First-principles data

Q: What does DFT (r2SCAN) give for C2 Cu1 Sc2 [C2/m] (-1% uniaxial strain along [001])?
A: The a is 10.33 Å, the cell length b is 4.685 Å, the lattice constant c is 6.508 Å, the calculated density is 4.295 g/cm^3, the avg. NN distance rNN is 2.034 Å and the shortest Sc–neighbor distance in the first coordination shell is 2.181 Å.

Task: estimate the DFT (PBEsol) result for Cu2ZnO4 [I41/a] (+1.2% biaxial strain in the (001) plane) (remark: doubtful).
Answer: average electron effective mass 3.18 m0

Q: What does hybrid DFT (HSE06) give for ordered CaLaSb0.75As0.25 [Amm2]?
A: The calculated bandgap is 0.00 eV.

Task: estimate the MS1 result for Gd1 In1 S2 [R-3m] (remark: doubtful: it includes the strain energy of another functional's geometry).
Answer: E_f -1.40 eV atom⁻¹

Q: What does DFT (PBEsol) give for Bi1 Cs1 Na1 Tl1 [R3m] (remark: doubtful: the gap is so narrow that the bands may be inverted)?
A: The mh* (harmonic average over directions) is 0.319 m0.

Q: What does DFT (PBEsol) give for In3 Mg2 Mn1 S8 [R-3m] (at 1 GPa)?
A: The magnetic moment per atom is 0.29 μB per atom.

Q: What does DFT (PBEsol) give for CoNi3GeSi3 [R3] (-1.5% biaxial strain in the (0001) plane)?
A: The DOS within ~0.2 eV of EF is 0.371 states/eV per atom, the strain energy per atom is 5.095 meV atom⁻¹ and the average in-plane stress (tensile positive) is -4.883 GPa.

Q: What does DFT (PBEsol) give for Cu2CrSiSe4 [Pmn21]?
A: The volume is 20.9 Å3/atom.

Q: What does LAK give for Ba1 Cd3 O4 [Cmmm]?
A: The calculated bandgap is 0.22 eV.

Task: estimate the DFT (LDA) result for C7H6Cl4N2O2 [Cc] (at 4 GPa) (remark: doubtful).
Answer: average electron effective mass 1.59 m0

Task: estimate the PET-OMAD-S (machine-learned potential) result for Ag1 Br3 Cl1 Ga1 [P1].
Answer: Voigt–Reuss–Hill shear modulus 3.29 GPa, modulus of elasticity (Hill average) 8.33 GPa, Poisson's ratio (Voigt–Reuss–Hill average) 0.267, vL (polycrystal) 1.613 km/s, polycrystalline transverse sound velocity 0.909 km/s and Debye temperature (elastic) 95.33 K

Task: estimate the v2-sregTM result for Al2 C2 Hf3 Ta1 [P-3m1] (P-3m1 order with 17% unlike pairs).
Answer: calculated bandgap 0.00 eV

Task: estimate the DFT (r2SCAN) result for Ir1 Ni1 P1 [P4/nmm].
Answer: calculated bandgap 0.00 eV

Task: estimate the r2SCAN+rVV10 result for ordered SnSe1.5Te0.5 [P-6m2].
Answer: DOS within ~0.4 eV of EF 0.422 states/eV per atom

Task: estimate the PBEsol+D3 result for C9H6FNO3Se [P-1].
Answer: calculated lowest direct band-gap energy E_dir 1.686 eV

Task: estimate the DFT (r2SCAN) result for B1 Ga4 P5 [R3m] (at 3 GPa).
Answer: volume 18.0 Å3/atom